Computed values

## amorphous oxide with a metal composition of In:Ga:Zn = 1:3:2, Zn atom (bonded to 4 O; 3.93 Å from the defect) at interstitial H (charge -1; as H on metal; nearest metals Zn at 1.7 Å, Zn at 1.7 Å, Ga at 2.8 Å, Ga at 3.0 Å and Ga at 3.4 Å)
DFT (r2SCAN) results
remark: such values missed their lab check; a learned potential made the glass; usually not the lowest form at this charge
⁶⁷Zn NQCC (C_Q): 16.6 MHz
EFG asymmetry parameter η: 0.63

## freestanding (100)-oriented ZrO₂ thin film 2 cation layers thick, cut from the ferroelectric orthorhombic Pca2_1 phase, polar c axis, optimized in-plane lattice constants, as-cut surface areas used, unpassivated
r²SCAN+rVV10 results
remark: not checked against measurements; the film left that phase as it relaxed, and what it became depends on the search
mean cation–O bond length for 2-coordinate O at the surface: 1.96 Å
average Bader charge on surface O atoms bonded to 2 cations: -1.23 e
mean cation–O bond length for 4-coordinate O at the surface: 2.23 Å
average Bader charge on surface O atoms bonded to 4 cations: -1.38 e